Computed values

Au₃Lu₃Sb₄ (I-43d, #220), Sc_Lu defect, 1 of 12 replaced by r2SCAN-L (remark: doubtful: it includes the strain energy of another functional's geometry) → substitution energy 0.4 eV
PdAgZnIn (F-43m), (110) surface, 9.0 Å film by GGA-PBEsol → work function 4.6 eV
rubidium calcium chloride (P4/mbm, #127) by GGA-PBEsol → volume 29 Å³ per atom
Rh₂CeB₂C (I4/mmm, #139), (100) surface plane, 5.7 Å thick layer by PET-OMat-S (machine-learned potential) → surface energy 1.8 J/m²
LiAgPb2Cl6 (R3), neutral Ag-on-Pb antisite (site 1 of 2), 40-atom cell by r²SCAN → mean outward shift of the defect site's first shell of neighbours -0.093 Å, largest shift of a host atom 0.281 Å
RuAsTe (P2₁/c, #14), (001) surface plane, 14.7 Å thick layer by optB88-vdW → work function 4.8 eV
BiGaSr₄ (C2/c, #15), Pb_Bi defect, 1 of 4 replaced by PET-OMat-S (machine-learned potential) → substitution energy 0.7 eV
Ba₂H₃I (P-3m1, #164), (11-20) surface plane, 6.7 Å thick layer by HSE → calculated smallest direct gap 3.458 eV
V₂Co₄Si₃Ge (Amm2, #38) by r²SCAN → volume 13 Å³ per atom
Cr₅MgSe₈ (F-43m, #216) by r²SCAN → density 5.025 g/cm³, mean distance to the nearest neighbour 2.519 Å, lattice constant a 10.66 Å, mean distance from Se to its 4 nearest neighbours 2.542 Å
Ca2PdAl3 (P63/mmc), Na substituting for Ca, 1 in 12 by PET-OMAD-S (machine-learned potential) → substitution energy 1.0 eV
GaInS₂ (Cm, #8), two-dimensional (2D) nanosheet, 1L by rev-vdW-DF2 → cleavage energy 0.4 J/m²
CeCoGe3 (I4mm) by GGA-PBEsol → density of states within about 0.4 eV of the Fermi level 2.031 states/eV per atom
Mn2Fe5Co (P-6m2), (11-20) surface, 3.7 Å film by MACE-MPA-0 (machine-learned potential) → surface energy 2.5 J/m²
AgCu19 (P-1), neutral Cu vacancy (site 9 of 10), 40-atom cell by SOGGA11 → density of states within about 0.4 eV of the Fermi level 0.306 states/eV per atom
Y2Au2Bi (P4/mbm), (100) surface, 7.9 Å film by optB88-vdW (remark: doubtful: it includes the strain energy of another functional's geometry) → surface energy 1.1 J/m²
Sn₅InAg₃Au₃Pd₃ (R3, #146) by HSE → energy of formation -0.2 eV per atom
Mo₂WSe₄Te₂, As_Se defect (site 2 of 4) in a sheet, 1 of 12 replaced by r²SCAN → lattice constant a 3.398 Å, lattice constant b 17.60 Å, height between the outermost atoms 3.571 Å, mean distance from the doped site to its 3 nearest neighbours 2.562 Å, change in area per atom -0.199 %
2H-strontium nickelate by r²SCAN (remark: doubtful: the cell is unstable against strain in DFT) → elastic constant C11 192.4 GPa, elastic constant C12 63.42 GPa, elastic constant C13 40.74 GPa, elastic constant C33 290.1 GPa, elastic constant C44 -15.14 GPa
potassium peroxide (Cmce, #64) by HISS → calculated smallest direct gap 4.965 eV
Hg₄S₃Se (P3m1, #156), Cl_Se defect (site 2 of 2), 1 of 6 replaced by HSE (remark: doubtful: it includes the strain energy of another functional's geometry) → substitution energy -0.2 eV
TiP₂O₆F₂ (P-3, #147), two-dimensional (2D) nanosheet, number of layers: 2 by LDA+U → ionization potential 8.4 eV
In₂Al₂NPAs₂ (Pmm2, #25) by WC (remark: doubtful: it includes the strain energy of another functional's geometry) → energy of formation -0.3 eV per atom
Pt₂LaGe (Pnma, #62), (100) surface plane, 11.4 Å thick layer by PET-OMat-S (machine-learned potential) → surface energy 1.1 J/m²
Sr2V2O7, (110) film, about 12 Å thick (on the ordered crystal's own axes), with Se for the outermost O by PBEsol+DMFT → calculated band gap 2.0 eV
CdPb₄S₃Se₂ (R3m, #160) by GGA-PBEsol → hole mass (harmonic mean over directions) 0.197 m_e
WNbS₃Te (Pmm2, #25), Ga_W defect (10-fold site), 1 of 4 replaced by r2SCAN+SOC → density of states within about 0.4 eV of the Fermi level 0.285 states/eV per atom
Gd₄Rb₃CsSe₈ (R-3m, #166) by HSE → calculated band gap 2.5 eV
NaO4I (C2/c), (001) surface, 8.8 Å film by r²SCAN → surface energy 0.3 J/m²
Ti3NbGe8 (C222), W substituting for Ti (site 2 of 2), 1 in 6 by r2SCAN+SOC (remark: doubtful: it includes the strain energy of another functional's geometry) → substitution energy 2.0 eV
AlAu₅Mg₄ (P4/mmm, #123), (101) surface plane, 12.7 Å thick layer by HSE → work function 3.9 eV
PdHF6 (C2/m) by rev-vdW-DF2 → density of states within about 0.4 eV of the Fermi level 0.723 states/eV per atom